Computed values

formula; case; functional; result
H-terminated Si(110) (one H per top-layer Si atom); in-plane cell area 1.25 nm²; HSE06-D3(BJ)//r²SCAN+rVV10; "HOMO level of the slab relative to vacuum -5.52 eV; conduction-band edge of the slab with respect to the vacuum level -3.02 eV"
α-cristobalite SiO2(101) with 4.9 single silanols per nm²; "etch step (*NH)2(*O)SiF + H2O(g) → (*NH)2SiF(OH) + *OH (H2O breaking the Si-O back bond; NH in place of two of the site's O neighbours), 1.63 nm² cell"; r²SCAN+rVV10; "HOMO level of the slab before the etch step (E_vac = 0) -7.32 eV; vacuum-referenced lowest unoccupied eigenvalue of the slab prior to the step -1.47 eV; outward dipole moment of the cell at the TS relative to the unreacted surface 0.12 e Å"
β-Si3N4(0001) with surface group densities of 6.0 nm⁻² for NH2 and 6.0 nm⁻² for NH; etch step (*N)2(*NH)Si(OH) + HF(g) → (*N)2(*NH)SiF + H2O(g) (HF replacing OH), A_cell = 1.50 nm²; r²SCAN+rVV10; "E_HOMO − E_vac of the slab (after the step, any gaseous product desorbed) -4.42 eV; E_LUMO of the reacted slab (E_vac = 0, any gas product removed) -0.57 eV; post-reaction outward dipole of the simulation cell minus that of the pre-reaction surface (any gas-phase product excluded) 0.05 e Å"